First-principles data

Task: estimate the HSE06 ΔSCF on r2SCAN geometries result for an In atom (neighbours O at 2.06, 2.09, 2.15 and 2.19 Å; H at 1.84 Å; nearest metal Zn at 3.15 Å; 1.84 Å from the defect) at an O vacancy holding two H (charge 0; as two H on metals; the missing O was bonded to 2 In and 2 Zn; nearest metals In at 2.1 Å, Zn at 2.3 Å, In at 2.4 Å, Zn at 2.6 Å and Zn at 3.7 Å) in amorphous In-Ga-Zn-O (In:Ga:Zn = 5:1:3) (remark: not checked against measurements; a learned potential made the glass).
Answer: indium 3d core-level binding energy minus its mean value in the film without defects -0.10 eV

Task: estimate the LAK ΔSCF on r2SCAN geometries result for an In atom (neighbours O at 2.06, 2.06, 2.17 and 2.17 Å; H at 1.87 Å; nearest metal Zn at 3.07 Å; 1.87 Å from the defect) at interstitial H (charge -1; as H on metal; nearest metals In at 1.9 Å, In at 2.0 Å, In at 2.8 Å, Zn at 3.0 Å and In at 3.2 Å) in amorphous ternary oxide containing indium and zinc in a mole ratio of 5 to 1 (remark: not checked against measurements; a learned potential made the glass; usually not the lowest form at this charge; includes a lasting rearrangement of the glass; without the cell's charged background, about 0.2 eV higher per unit of positive charge).
Answer: indium 3d core-level binding energy minus its mean value in the film without defects -0.27 eV

Q: What does HSE06 ΔSCF on r2SCAN geometries give for an In atom (neighbours O at 2.11, 2.13, 2.15, 2.24, 2.25 and 2.39 Å; nearest metal In at 3.35 Å; 3.11 Å from the defect) at interstitial H (charge +1; as a hydroxyl; nearest metals Ga at 2.4 Å, In at 2.6 Å, Ga at 2.9 Å, In at 2.9 Å and In at 3.1 Å) in amorphous ternary oxide containing indium and gallium in a mole ratio of 2 to 1 (remark: not checked against measurements; a learned potential made the glass; without the cell's charged background, about 0.2 eV higher per unit of positive charge)?
A: The indium 3d core-level binding energy minus its mean value in the film without defects is 0.38 eV.

Q: What does HSE06 ΔSCF on r2SCAN geometries give for an In atom (neighbours O at 2.06, 2.08, 2.09, 2.19 and 2.41 Å; nearest metal Ga at 2.88 Å) in amorphous In-Ga-Zn-O (In:Ga:Zn = 1:1:2) (defect-free, quenched sample 8) (remark: not checked against measurements; a learned potential made the glass)?
A: The indium 3d core-level binding energy minus its mean value in the film without defects is 0.27 eV.

Q: What does r2SCAN ΔSCF give for an In atom (neighbours O at 2.11, 2.13, 2.14, 2.20, 2.22 and 2.41 Å; nearest metal Ga at 2.96 Å) in amorphous In-Ga-Zn-O (In:Ga:Zn = 3:1:1) (defect-free, quenched sample 6) (remark: not checked against measurements; a learned potential made the glass)?
A: The indium 3d core-level binding energy minus its mean value in the film without defects is -0.02 eV.

Q: What does LAK ΔSCF on r2SCAN geometries give for an In atom (neighbours O at 2.10, 2.10, 2.31, 2.32 and 2.48 Å; H at 1.85 Å; nearest metal In at 3.25 Å; 1.85 Å from the defect) at an O vacancy holding one H (charge +1; as H on metal; the missing O was bonded to 4 In; nearest metals In at 2.3 Å, In at 2.4 Å, In at 2.5 Å, In at 2.5 Å and In at 3.0 Å) in a-In2O3 (remark: not checked against measurements; a learned potential made the glass; without the cell's charged background, about 0.2 eV higher per unit of positive charge)?
A: The indium 3d core-level binding energy minus its mean value in the film without defects is 0.08 eV.

Task: estimate the HSE06 ΔSCF on r2SCAN geometries result for an In atom (neighbours O at 2.10, 2.10 and 2.12 Å; H at 1.87 and 1.89 Å; nearest metal In at 3.15 Å; 1.7 Å from the defect) at an O vacancy holding two H (charge 0; as two H on metals; the missing O was bonded to 4 In; nearest metals In at 1.7 Å, In at 2.4 Å, In at 2.4 Å, In at 2.8 Å and Zn at 3.7 Å) in amorphous ternary oxide containing indium and zinc in a mole ratio of 2 to 1 (remark: not checked against measurements; a learned potential made the glass; includes a lasting rearrangement of the glass).
Answer: indium 3d core-level binding energy minus its mean value in the film without defects 0.27 eV

Q: What does LAK ΔSCF on r2SCAN geometries give for a metal with a share of the trapped electrons at an O vacancy (charge 0) in amorphous In-Ga-Zn-O (In:Ga:Zn = 1:2:1) (remark: not checked against measurements; a learned potential made the glass; some sites include a lasting rearrangement of the glass)?
A: The mean shift in In 3d core-electron binding energy (ΔCEBE) across 17 sites where the atom is indium, measured from that element's average in the defect-free film is -0.34 eV, the In 3d XPS binding-energy shift from the element's average in the defect-free film (lowest of 17 sites occupied by In) is -1.00 eV, the highest indium 3d binding-energy shift among the 17 sites occupied by indium, with that element's mean in the defect-free film taken as zero is 0.23 eV, the 1σ width of the In 3d core-level shift (CLS) distribution for the 17 sites where that species is In is 0.34 eV, the average In 3d binding energy shift of the 3 In atoms coordinated by 3 O, with respect to the In average in the defect-free film is -0.24 eV and the average In 3d binding energy shift of the 10 In atoms coordinated by 4 O, with respect to the In average in the defect-free film is -0.29 eV.

Q: What does HSE06 ΔSCF on r2SCAN geometries give for an In atom (neighbours O at 2.12, 2.15, 2.19, 2.20 and 2.39 Å; H at 1.80 Å; nearest metal In at 3.27 Å; 1.8 Å from the defect) at interstitial H (charge -1; as H on metal; nearest metals In at 1.8 Å, In at 2.1 Å, In at 3.1 Å, Ga at 3.3 Å and Ga at 3.3 Å) in amorphous ternary oxide containing indium and gallium in a mole ratio of 1 to 1 (remark: not checked against measurements; a learned potential made the glass; usually not the lowest form at this charge; includes a lasting rearrangement of the glass; without the cell's charged background, about 0.2 eV higher per unit of positive charge)?
A: The indium 3d core-level binding energy minus its mean value in the film without defects is -0.38 eV.

Q: What does LAK ΔSCF on r2SCAN geometries give for an In atom (neighbours O at 2.06, 2.11, 2.14 and 2.24 Å; H at 1.81 Å; nearest metal Ga at 3.05 Å; 1.81 Å from the defect) at an O vacancy holding one H (charge +1; as H on metal; the missing O was bonded to 3 In; nearest metals In at 1.9 Å, In at 2.1 Å, In at 2.3 Å, In at 3.1 Å and Ga at 3.3 Å) in amorphous In-Ga-Zn-O (In:Ga:Zn = 2:1:1) (remark: not checked against measurements; a learned potential made the glass; without the cell's charged background, about 0.2 eV higher per unit of positive charge)?
A: The indium 3d core-level binding energy minus its mean value in the film without defects is 0.36 eV.

Q: What does LAK ΔSCF on r2SCAN geometries give for an In atom (neighbours O at 2.06, 2.13, 2.14 and 2.32 Å; H at 1.95 Å; nearest metal In at 3.33 Å; 1.95 Å from the defect) at interstitial H (charge -1; as H on metal; nearest metals In at 2.0 Å, In at 2.1 Å, In at 2.1 Å, In at 2.4 Å and In at 4.0 Å) in amorphous ternary oxide containing indium and gallium in a mole ratio of 3 to 1 (remark: not checked against measurements; a learned potential made the glass; usually not the lowest form at this charge; without the cell's charged background, about 0.2 eV higher per unit of positive charge)?
A: The indium 3d core-level binding energy minus its mean value in the film without defects is 0.21 eV.

Q: What does LAK ΔSCF on r2SCAN geometries give for an In atom (neighbours O at 2.03, 2.10, 2.10, 2.29 and 2.36 Å; nearest metal Zn at 3.08 Å; 2.25 Å from the defect) at an O vacancy (charge +2; the missing O was bonded to 1 In and 1 Ga; nearest metals In at 2.3 Å, Zn at 2.9 Å, Ga at 3.1 Å, In at 3.2 Å and In at 3.3 Å) in a-InGaZnO4 cooled at a rate of 3 × 10¹² K/s (remark: not checked against measurements; a learned potential made the glass; includes a lasting rearrangement of the glass; without the cell's charged background, about 0.2 eV higher per unit of positive charge)?
A: The indium 3d core-level binding energy minus its mean value in the film without defects is 0.66 eV.

Task: estimate the r2SCAN ΔSCF result for an In atom (with a share of the trapped electrons; neighbours O at 2.06, 2.07, 2.23 and 2.27 Å; nearest metal In at 2.66 Å; 2.91 Å from the defect) at interstitial H (charge -1; as a hydroxyl; nearest metals Zn at 2.4 Å, Zn at 2.5 Å, In at 2.9 Å, Zn at 3.0 Å and In at 3.1 Å) in amorphous ternary oxide containing indium and zinc in a mole ratio of 1 to 2 (remark: not checked against measurements; a learned potential made the glass; it may ionize in a larger cell; metals trap two of the electrons, and in HSE06 such forms are almost never as stable as charge +1; includes a lasting rearrangement of the glass; without the cell's charged background, about 0.2 eV higher per unit of positive charge).
Answer: indium 3d core-level binding energy minus its mean value in the film without defects -0.39 eV

Q: What does HSE06 ΔSCF on r2SCAN geometries give for an In atom (neighbours O at 2.06, 2.09, 2.13, 2.16 and 2.23 Å; nearest metal In at 3.20 Å; 2.72 Å from the defect) at interstitial H (charge +1; as a hydroxyl; nearest metals In at 2.7 Å, In at 2.7 Å, In at 2.7 Å, In at 3.2 Å and In at 3.2 Å) in amorphous In-Ga-Zn-O (In:Ga:Zn = 10:1:1) (remark: not checked against measurements; a learned potential made the glass; the structure isn't a minimum in HSE06; without the cell's charged background, about 0.2 eV higher per unit of positive charge)?
A: The indium 3d core-level binding energy minus its mean value in the film without defects is 0.38 eV.

Q: What does HSE06 ΔSCF on r2SCAN geometries give for an In atom (with a share of the trapped electrons; neighbours O at 2.10, 2.14 and 2.30 Å; nearest metal Zn at 2.93 Å; 1.77 Å from the defect) at an O vacancy (charge 0; the missing O was bonded to 1 In and 3 Zn; nearest metals In at 1.8 Å, Zn at 1.9 Å, Zn at 2.1 Å, Zn at 2.7 Å and Zn at 3.7 Å) in amorphous In-Ga-Zn oxide (In:Ga:Zn = 5:1:6) (remark: not checked against measurements; a learned potential made the glass)?
A: The indium 3d core-level binding energy minus its mean value in the film without defects is -0.06 eV.

Task: estimate the LAK ΔSCF on r2SCAN geometries result for an In atom (with a share of the trapped electrons; neighbours O at 2.15, 2.26, 2.30, 2.37 and 2.62 Å; nearest metal In at 2.90 Å; 2.84 Å from the defect) at interstitial H (charge -1; as a hydroxyl; nearest metals Zn at 2.6 Å, Zn at 2.7 Å, Ga at 2.7 Å, In at 2.8 Å and Ga at 2.9 Å) in amorphous In-Ga-Zn-O (In:Ga:Zn = 1:3:2) (remark: not checked against measurements; a learned potential made the glass; metals trap two of the electrons, and in HSE06 such forms are almost never as stable as charge +1; without the cell's charged background, about 0.2 eV higher per unit of positive charge).
Answer: indium 3d core-level binding energy minus its mean value in the film without defects 0.13 eV

Q: What does r2SCAN ΔSCF give for an In atom (neighbours O at 2.07, 2.07, 2.20, 2.28, 2.28 and 2.53 Å; nearest metal In at 3.02 Å) in amorphous ternary oxide containing indium and gallium in a mole ratio of 1 to 2 (defect-free, quenched sample 8) (remark: not checked against measurements; a learned potential made the glass)?
A: The indium 3d core-level binding energy minus its mean value in the film without defects is 0.47 eV.

Q: What does r2SCAN ΔSCF give for an In atom (neighbours O at 2.04, 2.07, 2.12, 2.28 and 2.45 Å; nearest metal In at 3.19 Å; 2.77 Å from the defect) at interstitial H (charge +1; as a hydroxyl; nearest metals Zn at 2.5 Å, Zn at 2.6 Å, In at 2.8 Å, In at 2.8 Å and In at 3.2 Å) in amorphous In-Ga-Zn-O (In:Ga:Zn = 2:1:2) (remark: not checked against measurements; a learned potential made the glass; includes a lasting rearrangement of the glass; without the cell's charged background, about 0.2 eV higher per unit of positive charge)?
A: The indium 3d core-level binding energy minus its mean value in the film without defects is 0.65 eV.

Task: estimate the r2SCAN ΔSCF result for an In atom (neighbours O at 2.07, 2.17, 2.23, 2.41 and 2.45 Å; H at 1.78 Å; nearest metal Zn at 2.98 Å; 1.78 Å from the defect) at interstitial H (charge -1; as H on metal; nearest metals In at 1.8 Å, Zn at 2.7 Å, In at 2.8 Å, Zn at 2.9 Å and Zn at 2.9 Å) in amorphous In-Zn oxide (In:Zn = 1:5) (remark: not checked against measurements; a learned potential made the glass; usually not the lowest form at this charge; includes a lasting rearrangement of the glass; without the cell's charged background, about 0.2 eV higher per unit of positive charge).
Answer: indium 3d core-level binding energy minus its mean value in the film without defects -0.12 eV

Q: What does HSE06 ΔSCF on r2SCAN geometries give for an In atom (with a share of the trapped electrons; neighbours O at 2.11, 2.11, 2.21, 2.45 and 2.50 Å; nearest metal Ga at 3.05 Å; 3.49 Å from the defect) at interstitial H (charge -1; as a hydroxyl; nearest metals Ga at 2.5 Å, In at 2.7 Å, In at 2.9 Å, In at 2.9 Å and In at 3.0 Å) in amorphous In-Ga-Zn-O (In:Ga:Zn = 3:2:1) (remark: not checked against measurements; a learned potential made the glass; it may ionize in a larger cell; metals trap two of the electrons, and in HSE06 such forms are almost never as stable as charge +1; includes a lasting rearrangement of the glass; without the cell's charged background, about 0.2 eV higher per unit of positive charge)?
A: The indium 3d core-level binding energy minus its mean value in the film without defects is -0.60 eV.

Q: What does r2SCAN ΔSCF give for an In atom (neighbours O at 2.07, 2.14, 2.14, 2.17 and 2.26 Å; nearest metal In at 3.25 Å; 2.89 Å from the defect) at interstitial H (charge +1; as a hydroxyl; nearest metals Ga at 2.7 Å, In at 2.7 Å, In at 2.8 Å, In at 2.9 Å and In at 3.0 Å) in amorphous In-Ga-Zn oxide (In:Ga:Zn = 4:1:1) (remark: not checked against measurements; a learned potential made the glass; includes a lasting rearrangement of the glass; without the cell's charged background, about 0.2 eV higher per unit of positive charge)?
A: The indium 3d core-level binding energy minus its mean value in the film without defects is 0.61 eV.

Task: estimate the LAK ΔSCF on r2SCAN geometries result for an In atom (with a share of the trapped electrons; neighbours O at 2.14, 2.16, 2.17 and 2.22 Å; nearest metal In at 2.93 Å; 1.98 Å from the defect) at an O vacancy (charge 0; the missing O was bonded to 2 In and 1 Zn; nearest metals In at 2.0 Å, In at 2.1 Å, Zn at 2.6 Å, Zn at 2.8 Å and Zn at 3.4 Å) in amorphous ternary oxide containing indium and zinc in a mole ratio of 1 to 3 (remark: not checked against measurements; a learned potential made the glass; it may ionize in a larger cell).
Answer: indium 3d core-level binding energy minus its mean value in the film without defects -0.56 eV

Task: estimate the r2SCAN ΔSCF on HSE06 geometries result for an In atom (bonded to 5 O at 2.11 to 2.47 Å and 1 N at 2.17 Å; bonded to the added N; 0.6 Å into the amorphous Al2O3 from the interface) at an O vacancy with added N (charge +4; spin moment 1 μB; 1.5 Å into the amorphous Al2O3 from the interface) in a stack of a-Al2O3-coated a-InGaZnO4 (remark: atoms' shifts narrowly missed their lab check; one small model of the interface; the mean of any spin-split line; includes a wider rearrangement of the stack; an unsure alignment; atoms move off their sites).
Answer: ΔBE (In 3d, same atom, with defect minus without) 0.63 eV

Q: What does r2SCAN ΔSCF on HSE06 geometries give for an In atom (bonded to 6 O at 2.16 to 2.36 Å; 1.7 Å from the defect's centre; 1.0 Å into the amorphous In3GaZn2O8 from the interface) at an O vacancy with added 2 H (charge +4; at the interface) in a stack of a-HfO2-coated a-In3GaZn2O8 (remark: atoms' shifts narrowly missed their lab check; one small model of the interface; includes a wider rearrangement of the stack; the passivant doesn't stay bonded at the defect)?
A: The ΔBE (In 3d, same atom, with defect minus without) is 1.01 eV.

Task: estimate the r2SCAN ΔSCF result for an In atom (with a share of the trapped electrons; neighbours O at 2.10, 2.10 and 2.38 Å; nearest metal Zn at 2.64 Å; 1.61 Å from the defect) at an O vacancy (charge 0; the missing O was bonded to 2 In and 2 Zn; nearest metals In at 1.6 Å, Zn at 1.8 Å, In at 2.3 Å, Zn at 2.5 Å and Zn at 3.4 Å) in amorphous In-Ga-Zn-O (In:Ga:Zn = 2:1:3) (remark: not checked against measurements; a learned potential made the glass).
Answer: indium 3d core-level binding energy minus its mean value in the film without defects -0.27 eV

Task: estimate the r2SCAN ΔSCF on HSE06 geometries result for an In atom (bonded to 6 O at 2.05 to 2.33 Å; 4.0 Å from the defect's centre; 1.7 Å into the amorphous InGaZnO4 from the interface) at N on O's site with added H (charge +5; spin moment 1 μB; 0.9 Å into the amorphous InGaZnO4 from the interface) in a stack of simulation model 2 of a non-crystalline SiO2 layer over non-crystalline InGaZnO4 (remark: atoms' shifts narrowly missed their lab check; one small model of the interface; the mean of any spin-split line; includes a wider rearrangement of the stack; an unsure alignment; atoms move off their sites).
Answer: In 3d CLS vs. mean BE inside defect-free a-InGaZnO4 1.22 eV

Task: estimate the r2SCAN ΔSCF result for Ir at the In position (Ir_In) in InP (charge +2, atom: In with 4 P at 2.54 to 2.66 Å, 4.1 Å from the defect) (remark: such values missed their lab check, which had only other elements; one k-point can split like atoms by about 0.3 eV).
Answer: In 3d core-level binding energy shift from the defect-free crystal 0.40 eV, initial-state In 3d binding-energy shift with respect to the pristine crystal 0.48 eV and final-state relaxation contribution to the In 3d BE shift from the perfect-lattice value -0.08 eV

Task: estimate the r2SCAN ΔSCF result for an In atom (neighbours O at 2.05, 2.08, 2.12, 2.19 and 2.26 Å; nearest metal Zn at 3.04 Å; 2.79 Å from the defect) at an O vacancy (charge +2; the missing O was bonded to 2 In and 1 Ga; nearest metals In at 2.3 Å, Ga at 2.7 Å, In at 2.8 Å, Ga at 3.1 Å and Ga at 3.3 Å) in amorphous In-Ga-Zn-O (In:Ga:Zn = 1:4:1) (remark: not checked against measurements; a learned potential made the glass; without the cell's charged background, about 0.2 eV higher per unit of positive charge).
Answer: indium 3d core-level binding energy minus its mean value in the film without defects -0.09 eV

Q: What does LAK ΔSCF on r2SCAN geometries give for an In atom (neighbours O at 2.06, 2.09, 2.11, 2.16 and 2.18 Å; nearest metal Zn at 3.07 Å) in amorphous In-Ga-Zn oxide (In:Ga:Zn = 1:3:6) (defect-free, quenched sample 8) (remark: not checked against measurements; a learned potential made the glass)?
A: The indium 3d core-level binding energy minus its mean value in the film without defects is 0.08 eV.

Task: estimate the r2SCAN ΔSCF result for an In atom (with a share of the trapped electrons; neighbours O at 2.18, 2.25, 2.25, 2.37 and 2.42 Å; nearest metal Ga at 2.65 Å; 5.7 Å from the defect) at interstitial H (charge -1; as a hydroxyl; nearest metals Ga at 2.3 Å, Ga at 2.4 Å, In at 2.7 Å, In at 2.8 Å and In at 3.0 Å) in amorphous In-Ga-Zn-O (In:Ga:Zn = 2:3:1) (remark: not checked against measurements; a learned potential made the glass; metals trap two of the electrons, and in HSE06 such forms are almost never as stable as charge +1; includes a lasting rearrangement of the glass; without the cell's charged background, about 0.2 eV higher per unit of positive charge).
Answer: indium 3d core-level binding energy minus its mean value in the film without defects -0.02 eV

Q: What does r2SCAN ΔSCF on HSE06 geometries give for an In atom (bonded to 6 O at 2.12 to 2.47 Å; bonded to the added O; 0.5 Å into the amorphous InGaZn4O7 from the interface) at interstitial O (charge -2; 0.3 Å into the amorphous Al2O3 from the interface) in a stack of amorphous Al2O3 on amorphous InGaZn4O7 (remark: atoms' shifts narrowly missed their lab check; one small model of the interface; includes a wider rearrangement of the stack; atoms move off their sites)?
A: The ΔBE (In 3d, same atom, with defect minus without) is -0.27 eV.